We ran r²SCAN+SOC on TaVNi6 [Cmmm] (+2% uniaxial strain along [100]) and found that its density of states within about 0.2 eV of the Fermi energy is 0.526 states/eV per atom.